Relaxed structures from a DFT study of an adatom of W on free-standing monolayer WS2 (2H) under 4% biaxial tension

They can include metastable forms and reference structures, such as a clean host or a free molecule. Learned potentials proposed many of the starting structures, and made any amorphous part.

A slab (S72W37), relaxed in HSE06:
109
Lattice="19.7116 0 0 -9.8558 17.0708 0 0 0 19" pbc="T T F"
S -7.991 15.994 7.705
S 3.291 7.627 7.849
S 4.897 10.408 7.849
S 6.612 1.9 7.914
S 9.907 1.897 7.95
S 3.318 1.965 7.891
S 0.035 2.161 7.91
S 8.267 4.726 7.913
S 1.673 4.841 7.894
S 4.977 4.753 7.877
S 9.897 7.548 7.913
S 13.166 7.543 7.95
S -3.3 7.596 7.94
S -0.017 7.64 7.889
S 6.603 7.569 7.871
S -4.94 10.43 7.925
S 8.228 10.384 7.878
S 11.516 10.395 7.915
S -1.677 10.457 7.904
S 1.605 10.454 7.87
S 6.5 13.202 7.895
S 9.813 13.214 7.892
S -6.582 13.251 7.91
S -3.315 13.295 7.919
S -0.038 13.295 7.904
S 3.231 13.266 7.89
S 8.003 15.959 7.91
S -4.91 16.145 7.909
S -1.647 16.134 7.925
S 1.628 16.131 7.941
S 13.233 1.902 8.017
S 11.556 4.709 7.967
S 14.825 4.66 8.016
S -1.639 4.801 7.966
S 4.879 16.09 7.966
S 16.552 1.824 8.175
W -9.837 17.06 8.813
W 6.573 0.011 9.438
W 3.281 0.061 9.377
W 8.244 2.845 9.444
W 4.965 2.869 9.412
W 1.741 2.991 9.449
W 6.606 5.69 9.403
W 9.889 5.671 9.45
W 0.021 5.79 9.438
W 3.336 5.761 9.378
W 4.935 8.531 9.372
W 8.231 8.504 9.403
W 11.514 8.508 9.444
W -1.648 8.576 9.43
W 1.643 8.572 9.388
W 6.534 11.301 9.379
W 9.854 11.336 9.413
W -3.308 11.398 9.436
W -0.027 11.396 9.412
W 3.254 11.362 9.388
W 13.133 11.373 9.438
W -4.959 14.244 9.429
W -1.669 14.237 9.436
W 1.605 14.21 9.431
W 4.853 14.157 9.438
W 11.443 14.199 9.378
W 11.538 2.828 9.497
W -3.275 5.727 9.488
W 13.176 5.665 9.497
W -4.932 8.547 9.457
W 8.136 14.067 9.45
W 3.259 17.044 9.488
W -0.012 17.068 9.458
W 14.864 2.799 9.576
W -1.508 3.032 9.631
W 6.477 16.86 9.631
S -8.523 16.302 10.674
W 18.836 0.505 10.913
S 3.326 1.937 10.929
S 6.585 1.911 10.95
S 4.958 4.775 10.913
S 1.744 4.908 10.928
S 3.307 7.632 10.9
S 6.577 7.583 10.909
S 0.024 7.672 10.941
S 1.626 10.441 10.917
S 4.899 10.39 10.9
S 8.2 10.389 10.914
S -1.655 10.463 10.947
S 6.477 13.106 10.929
S 3.224 13.214 10.942
S 9.842 13.221 10.93
S -6.626 13.305 10.926
S -0.034 13.273 10.947
S -4.98 16.157 10.926
S 9.861 1.888 10.983
S 13.164 1.863 11.037
S 8.227 4.744 10.951
S 11.514 4.733 11
S 14.825 4.739 11.036
S -1.615 4.952 11.035
S -3.281 7.644 10.975
S 9.861 7.573 10.951
S 13.152 7.587 10.983
S 11.493 10.412 10.95
S -4.939 10.453 10.966
S -3.321 13.298 10.952
S 4.761 15.994 11.036
S -1.666 16.122 10.966
S 1.596 16.09 10.976
S 16.629 1.78 11.148
S 0.177 2.543 11.294
S 7.742 15.645 11.295

A slab (S72W37, net moment 2 μB), relaxed in HSE06:
109
Lattice="19.7116 0 0 -9.8558 17.0708 0 0 0 19" pbc="T T F"
S -7.917 15.951 7.676
S 6.598 1.901 7.888
S 9.884 1.899 7.915
S 3.293 1.953 7.88
S -0.021 2.076 7.943
S 4.953 4.748 7.868
S 8.242 4.735 7.887
S 11.526 4.726 7.927
S 1.647 4.793 7.906
S -3.292 7.589 7.917
S -0.013 7.607 7.89
S 3.285 7.61 7.852
S 6.587 7.577 7.862
S 9.876 7.566 7.888
S 13.154 7.561 7.915
S -4.918 10.414 7.893
S -1.651 10.437 7.887
S 1.625 10.442 7.867
S 4.908 10.421 7.852
S 8.221 10.408 7.869
S 11.508 10.406 7.888
S -6.532 13.215 7.867
S 6.529 13.248 7.907
S 9.811 13.242 7.881
S -3.275 13.271 7.885
S -0.009 13.282 7.887
S 3.261 13.278 7.89
S -4.855 16.12 7.867
S -1.622 16.123 7.893
S 1.638 16.127 7.917
S 8.049 16.052 7.944
S 13.183 1.902 7.973
S 14.8 4.703 7.973
S -1.657 4.761 7.975
S 4.903 16.125 7.975
S 16.484 1.863 8.108
W -9.701 16.983 8.896
W 3.346 0.021 9.339
W 11.51 14.163 9.34
W 6.599 0.001 9.405
W 8.228 2.848 9.414
W 4.949 2.858 9.396
W 3.318 5.737 9.38
W 6.589 5.691 9.389
W 9.867 5.683 9.419
W 0.006 5.753 9.44
W -4.928 8.54 9.428
W 4.931 8.534 9.37
W 8.221 8.519 9.389
W 11.503 8.521 9.414
W -1.644 8.559 9.418
W 1.644 8.556 9.387
W 6.546 11.329 9.38
W -6.557 11.355 9.405
W -3.285 11.381 9.409
W -0.009 11.385 9.4
W 3.268 11.369 9.387
W 9.856 11.356 9.396
W -4.916 14.219 9.391
W -1.643 14.225 9.409
W 1.622 14.215 9.418
W 4.876 14.188 9.44
W -0.004 17.069 9.428
W 11.508 2.841 9.456
W 14.797 2.837 9.533
W 1.686 2.939 9.459
W -3.293 5.728 9.469
W 13.149 5.684 9.456
W 8.153 14.141 9.459
W 3.248 17.059 9.468
W -1.614 2.969 9.602
W 6.477 16.984 9.602
S -8.302 16.174 10.713
S 3.318 1.899 10.906
S 6.581 1.903 10.922
S 8.215 4.746 10.926
S 4.948 4.76 10.904
S 1.721 4.865 10.93
S 0.017 7.646 10.937
S 3.303 7.618 10.898
S 6.572 7.586 10.899
S 9.853 7.583 10.926
S -4.923 10.438 10.937
S 1.637 10.435 10.911
S 4.91 10.402 10.898
S 8.208 10.406 10.904
S 11.498 10.42 10.922
S -1.642 10.45 10.93
S 6.502 13.148 10.93
S 3.242 13.233 10.937
S 9.871 13.248 10.907
S -6.573 13.269 10.895
S -3.291 13.28 10.923
S -0.016 13.268 10.93
S -4.921 16.129 10.895
S -1.645 16.115 10.937
S 9.847 1.895 10.95
S 13.116 1.887 11.003
S 11.492 4.746 10.962
S 14.78 4.768 11.003
S -1.653 4.907 11.017
S -3.287 7.637 10.958
S 13.138 7.596 10.95
S 4.78 16.049 11.017
S 1.598 16.098 10.958
W 19.17 0.313 11.072
S 16.438 1.89 11.092
S 0.095 2.512 11.324
S 7.728 15.732 11.324

A slab (S72W37, charge -1, net moment 1 μB), relaxed in r2SCAN+rVV10:
109
Lattice="19.7807 0 0 -9.8903 17.1306 0 0 0 19" pbc="T T F"
S -7.971 16.021 7.673
S 6.628 1.907 7.92
S 3.315 1.965 7.9
S 8.289 4.744 7.922
S 4.984 4.767 7.888
S 1.666 4.85 7.912
S -3.311 7.629 7.949
S 3.299 7.649 7.862
S 6.621 7.597 7.882
S 9.926 7.579 7.922
S -0.017 7.666 7.903
S 4.915 10.448 7.862
S 8.253 10.429 7.888
S 11.553 10.436 7.92
S -4.951 10.463 7.929
S -1.677 10.491 7.91
S 1.613 10.488 7.88
S -6.58 13.279 7.903
S -3.31 13.331 7.916
S -0.034 13.336 7.91
S 3.243 13.312 7.903
S 6.522 13.262 7.912
S 9.846 13.276 7.9
S -4.9 16.189 7.903
S -1.647 16.187 7.929
S 1.627 16.183 7.949
S 9.935 1.904 7.958
S 13.265 1.9 8.029
S 0.017 2.133 7.96
S 11.591 4.728 7.976
S 14.877 4.692 8.029
S -1.65 4.831 7.974
S 13.209 7.573 7.958
S 8.051 16.048 7.96
S 4.881 16.143 7.975
S 16.592 1.84 8.172
W -9.795 17.075 8.873
W 3.31 0.025 9.369
W 6.602 0.005 9.444
W 4.972 2.872 9.421
W 6.622 5.71 9.417
W 3.341 5.777 9.396
W 8.256 8.54 9.417
W -1.654 8.609 9.445
W 1.649 8.602 9.404
W 4.95 8.562 9.388
W 6.558 11.347 9.396
W -3.313 11.435 9.444
W -0.024 11.434 9.425
W 3.265 11.4 9.404
W 9.888 11.387 9.422
W 13.186 11.409 9.444
W 11.523 14.25 9.369
W -4.956 14.281 9.428
W -1.669 14.281 9.444
W 1.607 14.258 9.445
W 11.571 2.838 9.509
W 8.266 2.854 9.455
W 1.725 2.996 9.471
W 9.918 5.694 9.462
W 13.217 5.69 9.509
W -3.283 5.762 9.506
W 0.012 5.812 9.458
W 11.551 8.544 9.455
W -4.949 8.581 9.469
W 8.158 14.137 9.471
W 4.862 14.213 9.458
W -0.016 17.125 9.469
W 3.258 17.092 9.506
W 14.907 2.813 9.587
W -1.549 3.077 9.656
W 6.45 16.932 9.656
S -8.468 16.308 10.71
W 18.869 0.526 10.88
S 3.327 1.917 10.932
S 4.969 4.783 10.931
S 1.741 4.921 10.949
S 6.597 7.611 10.928
S 3.316 7.657 10.92
S 4.917 10.429 10.92
S 8.232 10.435 10.931
S 1.632 10.477 10.936
S 6.498 13.161 10.95
S -6.63 13.346 10.933
S 9.893 13.289 10.933
S -4.983 16.198 10.933
S 6.6 1.914 10.961
S 9.888 1.895 10.998
S 8.25 4.761 10.966
S 11.551 4.751 11.014
S 9.892 7.604 10.966
S 13.193 7.618 10.998
S -3.295 7.682 10.996
S 0.022 7.703 10.962
S -4.953 10.491 10.979
S -1.659 10.501 10.965
S 11.533 10.457 10.962
S -3.324 13.339 10.964
S -0.034 13.316 10.965
S 3.23 13.259 10.962
S 1.589 16.142 10.996
S -1.672 16.174 10.979
S 16.637 1.814 11.142
S 13.2 1.87 11.052
S 14.871 4.763 11.052
S -1.629 4.988 11.072
S 4.755 16.046 11.072
S 0.15 2.551 11.326
S 7.756 15.724 11.327

A slab (S72W37, charge -1, net moment 3 μB), relaxed in r2SCAN+rVV10:
109
Lattice="19.7807 0 0 -9.8903 17.1306 0 0 0 19" pbc="T T F"
S -8.029 16.056 7.664
S 4.975 4.762 7.828
S 3.299 7.642 7.802
S 6.616 7.6 7.819
S -0.013 7.654 7.836
S 8.253 10.44 7.828
S -1.67 10.486 7.838
S 1.621 10.484 7.815
S 4.921 10.452 7.802
S -6.579 13.286 7.836
S -3.304 13.327 7.843
S -0.026 13.333 7.838
S 3.255 13.314 7.836
S -4.906 16.185 7.836
S 6.615 1.906 7.854
S 9.922 1.904 7.877
S 13.242 1.902 7.926
S 3.297 1.952 7.862
S 0.024 2.083 7.922
S 8.277 4.747 7.851
S 11.577 4.736 7.891
S 14.864 4.711 7.926
S -1.646 4.82 7.896
S 1.665 4.823 7.861
S -3.308 7.629 7.867
S 9.918 7.588 7.851
S 13.202 7.585 7.877
S 11.546 10.448 7.854
S -4.951 10.465 7.855
S 6.545 13.276 7.86
S 9.848 13.299 7.861
S 4.893 16.145 7.896
S 8.099 16.067 7.923
S -1.648 16.185 7.855
S 1.629 16.18 7.868
S 16.566 1.856 8.048
W -9.817 17.088 8.972
W 3.317 0.001 9.325
W 3.338 5.769 9.338
W 1.649 8.596 9.34
W 4.949 8.562 9.326
W 3.27 11.404 9.34
W 6.562 11.355 9.338
W 11.548 14.256 9.325
W 6.602 0.002 9.375
W 11.562 2.842 9.421
W 4.966 2.87 9.364
W 8.26 2.855 9.382
W 1.704 2.979 9.441
W 6.616 5.71 9.353
W 9.911 5.698 9.386
W 13.21 5.696 9.42
W -3.291 5.755 9.416
W 0.014 5.796 9.39
W 8.253 8.546 9.353
W 11.547 8.549 9.381
W -4.948 8.578 9.389
W -1.654 8.601 9.371
W -3.307 11.431 9.371
W -0.019 11.431 9.355
W 9.887 11.394 9.364
W 13.189 11.412 9.375
W 4.878 14.22 9.39
W 8.162 14.164 9.44
W -4.947 14.276 9.36
W -1.663 14.279 9.371
W 1.614 14.261 9.371
W -0.013 17.126 9.39
W 3.261 17.102 9.417
W 14.879 2.83 9.475
W -1.582 3.026 9.527
W 6.478 16.987 9.527
S -8.379 16.257 10.734
S 3.331 1.903 10.883
S 6.601 1.91 10.894
S 9.889 1.896 10.918
S 4.967 4.782 10.873
S 8.25 4.76 10.895
S 11.547 4.753 10.929
S 1.733 4.922 10.895
S 6.596 7.612 10.864
S 9.892 7.605 10.895
S 13.192 7.617 10.918
S -3.297 7.668 10.915
S 0.016 7.69 10.893
S 3.315 7.655 10.858
S 4.918 10.432 10.858
S 8.233 10.437 10.873
S -4.948 10.484 10.904
S -1.656 10.495 10.891
S 1.634 10.476 10.87
S 11.536 10.458 10.894
S 6.494 13.168 10.895
S -6.607 13.336 10.877
S -3.312 13.332 10.892
S -0.027 13.316 10.891
S 3.238 13.271 10.893
S 9.908 13.293 10.883
S -4.963 16.183 10.878
S -1.664 16.173 10.904
S 1.601 16.151 10.915
S 16.649 1.807 11.034
S 13.197 1.879 10.957
S 14.861 4.761 10.957
S -1.643 4.939 10.969
S 4.792 16.084 10.969
W 18.917 0.498 11.055
S 0.155 2.554 11.336
S 7.756 15.719 11.335

A slab (S72W37, charge -1, net moment 1 μB), relaxed in HSE06:
109
Lattice="19.7116 0 0 -9.8558 17.0708 0 0 0 19" pbc="T T F"
S -7.929 15.958 7.677
S 6.608 1.899 7.928
S 3.306 1.96 7.907
S 8.261 4.727 7.93
S 1.661 4.832 7.92
S 4.968 4.751 7.896
S -0.016 7.64 7.911
S 3.289 7.623 7.87
S 6.599 7.57 7.89
S 9.892 7.553 7.93
S -4.932 10.426 7.938
S 4.898 10.411 7.87
S 8.226 10.393 7.896
S 11.515 10.398 7.928
S -1.67 10.455 7.919
S 1.608 10.452 7.889
S -6.555 13.232 7.911
S 6.501 13.217 7.92
S 9.811 13.228 7.907
S -3.298 13.284 7.926
S -0.033 13.289 7.919
S 3.231 13.265 7.911
S -4.88 16.131 7.911
S -1.64 16.129 7.938
S 9.902 1.896 7.967
S 13.221 1.893 8.039
S 0.013 2.134 7.96
S 11.552 4.711 7.984
S 14.827 4.674 8.039
S -1.644 4.817 7.982
S 13.164 7.547 7.967
S -3.298 7.604 7.958
S 8.014 15.993 7.961
S 1.622 16.125 7.959
S 4.862 16.086 7.983
S 16.539 1.832 8.187
W -9.754 17.013 8.863
W 3.304 0.028 9.37
W 6.581 0.005 9.448
W 4.957 2.862 9.424
W 6.6 5.69 9.42
W 3.33 5.756 9.399
W 4.934 8.532 9.391
W 8.228 8.51 9.42
W -1.647 8.58 9.449
W 1.645 8.572 9.408
W 6.536 11.309 9.399
W 9.856 11.347 9.424
W -3.3 11.395 9.45
W -0.023 11.394 9.43
W 3.254 11.36 9.408
W 13.142 11.369 9.448
W -4.938 14.231 9.433
W -1.663 14.231 9.45
W 1.602 14.207 9.449
W 11.483 14.195 9.371
W 8.238 2.845 9.458
W 11.531 2.828 9.513
W 1.719 2.984 9.472
W -3.271 5.745 9.511
W 9.884 5.674 9.465
W 13.172 5.67 9.513
W 0.014 5.794 9.461
W 11.511 8.514 9.458
W -4.93 8.551 9.473
W 8.131 14.09 9.472
W 4.845 14.162 9.461
W 3.245 17.031 9.512
W -0.015 17.065 9.473
W 14.854 2.805 9.594
W -1.547 3.072 9.657
W 6.422 16.875 9.658
S -8.441 16.253 10.698
W 18.805 0.523 10.86
S 3.318 1.912 10.93
S 4.952 4.767 10.929
S 1.735 4.9 10.947
S 3.306 7.629 10.918
S 6.575 7.584 10.926
S 1.628 10.44 10.936
S 4.902 10.393 10.918
S 8.203 10.399 10.929
S 6.48 13.118 10.947
S 9.859 13.242 10.93
S -6.607 13.297 10.932
S -4.964 16.143 10.932
S 6.578 1.907 10.96
S 9.855 1.888 10.997
S 8.222 4.744 10.965
S 11.51 4.735 11.013
S 9.858 7.578 10.965
S 13.148 7.592 10.997
S -3.282 7.657 10.996
S 0.024 7.676 10.961
S 11.493 10.42 10.96
S -4.935 10.453 10.979
S -1.652 10.465 10.965
S 3.22 13.211 10.962
S -3.311 13.292 10.964
S -0.033 13.268 10.965
S -1.665 16.117 10.98
S 1.583 16.084 10.996
S 16.575 1.811 11.135
S 13.151 1.862 11.052
S 14.819 4.75 11.052
S -1.62 4.977 11.073
S 4.736 15.985 11.073
S 0.147 2.548 11.323
S 7.724 15.669 11.323

A slab (S72W37, charge -2, net moment 2 μB), relaxed in r2SCAN+rVV10:
109
Lattice="19.7807 0 0 -9.8903 17.1306 0 0 0 19" pbc="T T F"
S -7.976 16.024 7.679
S 6.628 1.908 7.927
S 3.318 1.968 7.9
S 8.291 4.743 7.928
S 4.986 4.768 7.892
S 1.669 4.853 7.915
S 6.622 7.597 7.887
S 9.928 7.578 7.928
S -0.017 7.664 7.91
S 3.301 7.651 7.865
S 4.915 10.446 7.865
S 8.254 10.428 7.892
S 11.552 10.436 7.927
S -4.954 10.463 7.938
S -1.677 10.491 7.919
S 1.613 10.489 7.886
S -6.584 13.282 7.91
S -3.313 13.333 7.925
S -0.034 13.337 7.919
S 3.244 13.313 7.91
S 6.522 13.259 7.915
S 9.845 13.272 7.9
S -4.905 16.19 7.91
S -1.648 16.189 7.938
S 9.938 1.904 7.965
S 13.27 1.899 8.037
S 0.018 2.138 7.967
S 11.594 4.726 7.983
S 14.88 4.688 8.037
S -1.649 4.832 7.978
S -3.312 7.628 7.957
S 13.21 7.572 7.965
S 8.048 16.046 7.967
S 4.881 16.142 7.978
S 1.628 16.184 7.956
S 16.596 1.838 8.168
W -9.804 17.082 8.869
W 3.308 0.037 9.371
W 6.597 0.007 9.449
W 4.97 2.874 9.424
W 6.623 5.709 9.419
W 3.343 5.779 9.397
W 8.257 8.539 9.419
W -1.655 8.608 9.45
W 1.651 8.601 9.406
W 4.951 8.562 9.389
W 6.557 11.345 9.396
W -3.314 11.436 9.45
W -0.024 11.434 9.43
W 3.267 11.4 9.406
W 9.886 11.389 9.424
W 13.183 11.412 9.449
W 11.512 14.246 9.372
W -4.961 14.284 9.433
W -1.671 14.282 9.45
W 1.608 14.26 9.45
W 11.574 2.837 9.514
W 8.267 2.854 9.458
W 1.737 3 9.471
W 9.92 5.692 9.465
W 13.22 5.688 9.514
W -3.28 5.76 9.511
W 0.013 5.809 9.461
W 11.551 8.544 9.458
W -4.95 8.579 9.474
W 8.161 14.126 9.471
W 4.866 14.214 9.461
W -0.015 17.127 9.474
W 3.262 17.09 9.511
W 14.917 2.807 9.592
W -1.559 3.08 9.659
W 6.444 16.94 9.659
S -8.481 16.316 10.703
W 18.861 0.531 10.877
S 3.328 1.923 10.936
S 4.97 4.785 10.93
S 1.745 4.922 10.949
S 6.597 7.611 10.926
S 3.319 7.657 10.919
S 4.918 10.428 10.919
S 8.231 10.433 10.93
S 1.633 10.477 10.936
S 6.5 13.158 10.949
S -6.636 13.349 10.935
S 9.889 13.286 10.937
S -4.989 16.202 10.935
S 6.598 1.916 10.962
S 9.89 1.895 11
S 8.252 4.761 10.967
S 11.552 4.75 11.016
S 9.893 7.603 10.967
S 13.193 7.617 11
S -3.296 7.681 10.998
S 0.024 7.701 10.962
S -4.956 10.49 10.981
S -1.659 10.502 10.966
S 11.529 10.457 10.962
S -3.328 13.341 10.966
S -0.034 13.316 10.966
S 3.233 13.259 10.962
S 1.59 16.144 10.999
S -1.673 16.176 10.981
S 16.64 1.813 11.148
S 13.205 1.868 11.054
S 14.874 4.76 11.054
S -1.628 4.988 11.077
S 4.757 16.045 11.077
S 0.152 2.552 11.321
S 7.757 15.722 11.32

A slab (S72W37), relaxed in r2SCAN+rVV10:
109
Lattice="19.7807 0 0 -9.8903 17.1306 0 0 0 19" pbc="T T F"
S -1.629 4.882 6.91
S -8.124 16.132 6.91
S -0.04 1.879 6.977
S 3.237 1.915 7.043
S 6.569 1.908 7.04
S 9.881 1.908 7.041
S 13.185 1.92 7.035
S 16.428 1.886 6.969
S 1.629 4.699 7.043
S 4.916 4.741 7.048
S 8.217 4.749 7.042
S 11.516 4.752 7.026
S 14.81 4.754 6.991
S 0.02 7.639 7.005
S 3.29 7.589 7.04
S 6.574 7.595 7.042
S 9.869 7.6 7.024
S 13.172 7.611 7.001
S -3.302 7.655 6.977
S -4.936 10.473 6.991
S -1.63 10.487 7.003
S 1.665 10.476 7.028
S 4.946 10.457 7.041
S 8.226 10.451 7.026
S 11.53 10.455 7.001
S -6.559 13.297 6.977
S -3.27 13.329 7.003
S 0.022 13.336 7.024
S 3.313 13.326 7.037
S 6.608 13.312 7.035
S 9.874 13.302 6.991
S 8.2 16.137 6.969
S -4.912 16.182 7.005
S -1.633 16.188 7.028
S 1.66 16.19 7.037
S 4.942 16.176 7.031
W 18.049 2.957 8.394
W 9.937 17.006 8.394
W 16.495 0.005 8.53
W 14.851 2.872 8.535
W -3.31 5.743 8.476
W -0.004 5.726 8.516
W 13.177 5.713 8.529
W -4.949 8.575 8.512
W -1.646 8.582 8.516
W 1.65 8.57 8.548
W 11.53 8.559 8.53
W -6.586 11.411 8.512
W -3.287 11.425 8.521
W 0.011 11.429 8.541
W 9.889 11.409 8.529
W -8.219 14.246 8.476
W -4.929 14.268 8.516
W -1.635 14.279 8.541
W 8.265 14.279 8.535
W -6.581 17.118 8.516
W -3.291 17.128 8.548
W 9.896 0.005 8.559
W 13.198 0.013 8.558
W 1.53 2.786 8.576
W 4.904 2.841 8.564
W 8.224 2.851 8.564
W 11.534 2.86 8.559
W 3.264 5.68 8.564
W 6.57 5.695 8.567
W 9.875 5.705 8.554
W 4.934 8.551 8.564
W 8.23 8.553 8.554
W 3.305 11.421 8.559
W 6.597 11.412 8.559
W 1.663 14.283 8.556
W 4.963 14.277 8.558
S -1.673 4.796 9.986
S 14.849 4.787 10.034
S -3.301 7.623 10.025
S -0.011 7.621 10.049
S 13.189 7.62 10.044
S -4.941 10.47 10.038
S -1.648 10.473 10.049
S 11.546 10.465 10.044
S -6.586 13.314 10.025
S -3.292 13.321 10.049
S 9.922 13.319 10.034
S -8.221 16.137 9.986
S -4.943 16.164 10.049
S 3.218 1.87 10.072
S 6.567 1.892 10.081
S 9.885 1.906 10.083
S 13.207 1.924 10.072
S 16.586 1.886 10.094
S 1.581 4.705 10.072
S 4.911 4.738 10.09
S 8.227 4.752 10.085
S 11.538 4.768 10.071
S 3.275 7.595 10.081
S 6.582 7.602 10.085
S 9.889 7.612 10.069
S 1.649 10.473 10.073
S 4.946 10.461 10.083
S 8.251 10.462 10.071
S 0.008 13.328 10.069
S 3.311 13.329 10.08
S 6.622 13.329 10.072
S -1.644 16.175 10.073
S 1.661 16.187 10.08
S 4.963 16.188 10.067
S 8.279 16.275 10.094
W -0.686 1.506 10.293
S 0.304 2.079 12.09

A slab (S72W37), relaxed in HSE06:
109
Lattice="19.7116 0 0 -9.8558 17.0708 0 0 0 19" pbc="T T F"
S -1.624 4.866 6.904
S -8.096 16.076 6.905
S -0.039 1.874 6.973
S 3.221 1.911 7.041
S 6.545 1.904 7.035
S 9.846 1.903 7.034
S 13.14 1.915 7.029
S 16.369 1.882 6.962
S 1.623 4.679 7.041
S 4.899 4.725 7.043
S 8.188 4.734 7.035
S 11.476 4.736 7.018
S 14.756 4.737 6.984
S -3.29 7.63 6.967
S 0.021 7.612 6.997
S 3.279 7.561 7.035
S 6.551 7.569 7.035
S 9.834 7.574 7.016
S 13.125 7.585 6.992
S -4.918 10.438 6.98
S 1.661 10.44 7.02
S 4.929 10.42 7.034
S 8.197 10.415 7.019
S 11.489 10.419 6.992
S -1.623 10.452 6.993
S -6.535 13.252 6.967
S -3.258 13.284 6.993
S 0.023 13.29 7.016
S 3.303 13.281 7.031
S 6.586 13.267 7.029
S 9.839 13.256 6.984
S -4.895 16.127 6.997
S -1.627 16.134 7.02
S 1.655 16.135 7.031
S 4.927 16.122 7.025
S 8.171 16.08 6.962
W 17.985 2.945 8.384
W 9.901 16.948 8.384
W 9.862 0.006 8.547
W 13.153 0.014 8.547
W 16.44 0.008 8.52
W 11.494 2.852 8.548
W 14.799 2.865 8.525
W -3.3 5.727 8.462
W -0.005 5.708 8.504
W 9.841 5.686 8.542
W 13.131 5.695 8.516
W -4.932 8.547 8.497
W 1.644 8.541 8.536
W 8.202 8.525 8.542
W 11.49 8.53 8.516
W -1.64 8.553 8.502
W -6.563 11.371 8.497
W -3.275 11.386 8.507
W 0.011 11.39 8.528
W 3.294 11.383 8.547
W 6.574 11.373 8.548
W 9.855 11.369 8.516
W -8.189 14.195 8.462
W -4.911 14.219 8.502
W -1.629 14.23 8.528
W 1.658 14.234 8.544
W 4.946 14.229 8.547
W 8.238 14.229 8.525
W -6.558 17.058 8.505
W -3.28 17.069 8.537
W 1.523 2.776 8.572
W 4.886 2.833 8.556
W 8.196 2.842 8.553
W 3.254 5.66 8.555
W 6.547 5.677 8.557
W 4.917 8.521 8.553
S -1.67 4.782 9.969
S 14.797 4.775 10.017
S -3.29 7.599 10.006
S -0.012 7.597 10.032
S 13.143 7.595 10.025
S -4.924 10.434 10.019
S -1.642 10.438 10.03
S 11.507 10.43 10.025
S -6.562 13.267 10.006
S -3.28 13.274 10.031
S 9.891 13.272 10.017
S -8.193 16.078 9.969
S -4.925 16.107 10.032
S 3.208 1.861 10.058
S 6.545 1.886 10.066
S 9.85 1.9 10.066
S 13.16 1.918 10.056
S 16.528 1.883 10.077
S 1.573 4.693 10.058
S 4.895 4.723 10.076
S 8.2 4.737 10.069
S 11.498 4.753 10.054
S 3.263 7.57 10.065
S 6.56 7.577 10.069
S 9.855 7.586 10.051
S 1.642 10.437 10.055
S 4.928 10.425 10.066
S 8.223 10.426 10.054
S 0.008 13.282 10.051
S 3.3 13.283 10.063
S 6.599 13.282 10.056
S -1.638 16.119 10.056
S 1.655 16.132 10.063
S 4.947 16.134 10.051
S 8.252 16.217 10.077
W -0.684 1.502 10.294
S 0.287 2.062 12.096

A slab (S72W37, charge +2), relaxed in HSE06:
109
Lattice="19.7116 0 0 -9.8558 17.0708 0 0 0 19" pbc="T T F"
S -0.01 2.269 7.871
S -7.908 15.946 7.873
S 7.886 15.945 7.87
S 3.304 1.919 8.006
S 6.584 1.914 7.984
S 9.845 1.91 7.983
S 13.107 1.914 7.983
S 16.388 1.919 8.006
S -1.691 4.848 7.989
S 1.671 4.847 7.99
S 4.939 4.763 7.984
S 8.21 4.752 7.983
S 11.48 4.752 7.983
S 14.752 4.763 7.983
S -3.305 7.621 7.979
S -0.01 7.632 7.978
S 3.284 7.621 7.979
S 6.566 7.59 7.983
S 9.845 7.585 7.983
S 13.125 7.59 7.983
S -4.919 10.416 7.979
S -1.647 10.441 7.981
S 1.627 10.441 7.981
S 4.898 10.416 7.979
S 8.201 10.412 7.983
S 11.49 10.412 7.984
S -6.514 13.201 7.99
S 6.494 13.201 7.99
S -3.262 13.264 7.978
S -0.01 13.276 7.981
S 3.242 13.264 7.978
S 9.846 13.251 8.006
S -4.833 16.112 7.99
S -1.624 16.123 7.979
S 1.604 16.123 7.979
S 4.812 16.111 7.989
W 19.701 0.006 8.384
W 6.619 0.011 9.504
W 9.845 0.009 9.505
W 13.073 0.011 9.504
W 4.942 2.865 9.504
W 8.214 2.86 9.505
W 11.477 2.86 9.504
W 14.749 2.865 9.504
W -1.682 2.968 9.502
W 1.662 2.966 9.502
W 3.309 5.744 9.504
W 6.573 5.701 9.505
W 9.845 5.697 9.505
W 13.118 5.702 9.504
W 16.382 5.744 9.504
W -0.011 5.761 9.504
W 4.92 8.54 9.505
W 8.205 8.528 9.505
W 11.486 8.527 9.505
W 14.77 8.54 9.505
W -1.654 8.559 9.505
W 1.634 8.559 9.505
W 6.535 11.333 9.504
W 13.156 11.333 9.504
W -3.281 11.376 9.504
W -0.01 11.387 9.505
W 3.261 11.377 9.505
W 9.845 11.359 9.504
W -8.137 14.147 9.503
W 8.118 14.149 9.502
W -4.882 14.199 9.504
W -1.637 14.224 9.504
W 1.616 14.224 9.505
W 4.861 14.199 9.504
W -6.464 17.044 9.503
W 6.444 17.043 9.502
W 19.701 0.006 10.61
S 3.302 1.918 11
S 6.583 1.914 11.025
S 9.846 1.91 11.026
S 13.108 1.914 11.025
S 16.39 1.918 10.999
S -1.691 4.846 11.018
S 1.67 4.845 11.018
S 4.939 4.762 11.025
S 8.21 4.752 11.027
S 11.481 4.752 11.026
S 14.752 4.762 11.025
S -3.305 7.62 11.03
S -0.01 7.631 11.031
S 3.284 7.62 11.03
S 6.566 7.59 11.027
S 9.845 7.585 11.027
S 13.125 7.59 11.026
S -4.919 10.416 11.03
S -1.647 10.441 11.028
S 1.627 10.441 11.029
S 4.899 10.416 11.03
S 8.201 10.413 11.025
S 11.49 10.413 11.025
S -6.515 13.201 11.018
S 6.495 13.202 11.018
S -3.263 13.264 11.03
S -0.01 13.277 11.028
S 3.242 13.264 11.031
S 9.845 13.252 11
S -4.834 16.112 11.019
S -1.624 16.122 11.03
S 1.604 16.123 11.03
S 4.814 16.112 11.018
S -0.01 2.266 11.129
S -7.909 15.947 11.13
S 7.888 15.947 11.129
